When Tl3Bi3ZrSe8 (R-3m) is calculated with r²SCAN+rVV10, the field gradient Vzz (Tl) is -7.69 ×10²¹ V/m², the field gradient's asymmetry (Tl) is 0.41, the field gradient Vzz (Bi) is 6.44 ×10²¹ V/m², the field gradient's asymmetry (Bi) is 0.56, the quadrupole coupling size (Bi) is 65.7 MHz and the highest NQR line (Bi) is 10.7 MHz. When ordered ZrI0.5Br2.5 (Amm2) is calculated with r²SCAN+rVV10, the nearest neighbours (Zr–Br) is 2.68 Å and the nearest neighbours (Zr–I) is 2.87 Å.